Computed values

1. tetragonal Ga2Ta3 [P4/mbm, tetragonal]: WC DOS within ~0.2 eV of EF 0.321 states/eV per atom
2. orthorhombic HfSnO4 [Pnc2, orthorhombic]: r2SCAN unit-cell parameter a 5.218 Å, b-axis lattice constant 4.844 Å, c lattice constant 5.709 Å, density 8.313 g/cm^3, avg. NN distance rNN 2.029 Å, separation of the closest pair of atoms 2.011 Å
3. quartz (silicon dioxide) [P3221, trigonal], (0001)-oriented surface, 10.9 Å film: rSCAN (remark: doubtful: it includes the strain energy of another functional's geometry) surface energy σ 2.6 J m-2; vs measured: SiO2 (quartz, P3121): mean surface energy = 0.78 J/m² (powder)
4. trigonal NiCuAl3 [P3m1, trigonal]: SevenNet-l3i5 (machine-learned potential) atomic volume 14 Å³ per atom